| crystal | space group | case | functional | result |
|---|---|---|---|---|
| Sr(NO3)2 (strontium nitrate) | Pa-3 | (110) facet, outermost layer half a plane of O, subsurface NO2 | DFT-r2SCAN | surface energy 0.32 J/m2 |
| (011)-oriented alpha-SrCr2O4 surface | - | outermost layer half a plane of O, subsurface Sr, from the bulk band edges | r²SCAN+U | ionization potential (IP) 4.61 eV |
| Sr2Bi2O2S3 | C2/m | Mn on Bi's site | r²SCAN with HSE06 band edges | number of unpaired electrons per defect of charge +3 3 |
| InOBr | Pmmn | - | DFT-HSE06 | calculated monolayer band gap 3.71 eV |